DFT results

F6Fe2Na (space group P42nm, #102); r2SCAN+U; band gap pressure coefficient: -23.2 meV/GPa; calculated slope of Eg versus the natural logarithm of volume: 1.86 eV; calculated hydrostatic deformation potential of the lowest direct gap (dE/d ln V): 2.69 eV; volume dependence of the magnetic moment, ∂ln m/∂ln V: 0.06; K: 80.3 GPa
potassium hexafluorobismuthate (space group Ia-3, #206); r²SCAN; band gap pressure coefficient: -18.3 meV/GPa; calculated slope of Eg versus the natural logarithm of volume: 0.33 eV; calculated hydrostatic deformation potential of the lowest direct gap (dE/d ln V): -0.07 eV; K: 17.9 GPa
FeLa2MgO6 (space group C2/m, #12); r2SCAN+U; band gap pressure coefficient: -5.5 meV/GPa; calculated slope of Eg versus the natural logarithm of volume: 0.82 eV; calculated hydrostatic deformation potential of the lowest direct gap (dE/d ln V): 0.54 eV; volume dependence of the magnetic moment, ∂ln m/∂ln V: 0.24; K: 149 GPa
AgAs3H2O9 (space group P-1, #2); r²SCAN; band gap pressure coefficient: -21.1 meV/GPa; calculated slope of Eg versus the natural logarithm of volume: 0.86 eV; calculated hydrostatic deformation potential of the lowest direct gap (dE/d ln V): 0.97 eV; K: 40.6 GPa
O6SnTiZr (space group P42nm, #102); r²SCAN; band gap pressure coefficient: 14.4 meV/GPa; calculated slope of Eg versus the natural logarithm of volume: -3.06 eV; calculated hydrostatic deformation potential of the lowest direct gap (dE/d ln V): -3.06 eV; K: 213 GPa
Ni2Al2Se5 (space group P-3m1); r2SCAN+rVV10; band gap pressure coefficient: -41.4 meV/GPa; calculated slope of Eg versus the natural logarithm of volume: 1.68 eV; calculated hydrostatic deformation potential of the lowest direct gap (dE/d ln V): 0.62 eV; volume dependence of the magnetic moment, ∂ln m/∂ln V: 0.22; K: 40.6 GPa
rubidium neodymium tetraphosphate (space group C2/c, #15); r²SCAN (remark: 4f levels left out); band gap pressure coefficient: 148 meV/GPa; calculated slope of Eg versus the natural logarithm of volume: -4.64 eV; calculated hydrostatic deformation potential of the lowest direct gap (dE/d ln V): -4.50 eV; K: 31.3 GPa
Ba3C5F2La2O15 (space group C2/m, #12); r²SCAN; band gap pressure coefficient: 53.2 meV/GPa; calculated slope of Eg versus the natural logarithm of volume: -3.81 eV; calculated hydrostatic deformation potential of the lowest direct gap (dE/d ln V): -3.96 eV; K: 71.6 GPa
HgI3Li (space group Cmc21, #36); r2SCAN+rVV10; band gap pressure coefficient: -79.4 meV/GPa; calculated slope of Eg versus the natural logarithm of volume: 1.15 eV; calculated hydrostatic deformation potential of the lowest direct gap (dE/d ln V): 1.15 eV; K: 14.5 GPa
ordered Mg0.5Hg0.5S (space group Pna21, #33); r²SCAN; band gap pressure coefficient: 50.4 meV/GPa; calculated slope of Eg versus the natural logarithm of volume: -2.96 eV; calculated hydrostatic deformation potential of the lowest direct gap (dE/d ln V): -2.96 eV; K: 58.8 GPa
BaBiCuTe3 (space group P21/m); r2SCAN+rVV10; band gap pressure coefficient: 49.9 meV/GPa; calculated slope of Eg versus the natural logarithm of volume: -1.76 eV; calculated hydrostatic deformation potential of the lowest direct gap (dE/d ln V): -1.96 eV; K: 35.2 GPa
C8H8Br2CoN2S2 (space group C2/c, #15); r2SCAN+rVV10; band gap pressure coefficient: -89.3 meV/GPa; calculated slope of Eg versus the natural logarithm of volume: 1.12 eV; calculated hydrostatic deformation potential of the lowest direct gap (dE/d ln V): 0.72 eV; volume dependence of the magnetic moment, ∂ln m/∂ln V: 0.06; K: 12.6 GPa
AlSbO3 (space group P212121); r2SCAN+rVV10; band gap pressure coefficient: -19.3 meV/GPa; calculated slope of Eg versus the natural logarithm of volume: 0.57 eV; calculated hydrostatic deformation potential of the lowest direct gap (dE/d ln V): 1.04 eV; K: 29.7 GPa
AlFeS7Tb3 (space group P63, #173); r²SCAN (remark: 4f levels left out; 4f moments left out); band gap pressure coefficient: -17.0 meV/GPa; calculated slope of Eg versus the natural logarithm of volume: 1.15 eV; calculated hydrostatic deformation potential of the lowest direct gap (dE/d ln V): 0.37 eV; volume dependence of the magnetic moment, ∂ln m/∂ln V: 0.16; K: 67.9 GPa
Ag6F2SSe (space group P1, #1); r²SCAN; band gap pressure coefficient: -28.3 meV/GPa; calculated slope of Eg versus the natural logarithm of volume: 1.23 eV; calculated hydrostatic deformation potential of the lowest direct gap (dE/d ln V): -0.19 eV; K: 43.3 GPa
BaV(PO4)2 (space group C2/m); r2SCAN+U; band gap pressure coefficient: 13.3 meV/GPa; calculated slope of Eg versus the natural logarithm of volume: -0.81 eV; calculated hydrostatic deformation potential of the lowest direct gap (dE/d ln V): -0.36 eV; volume dependence of the magnetic moment, ∂ln m/∂ln V: 0.29; K: 60.9 GPa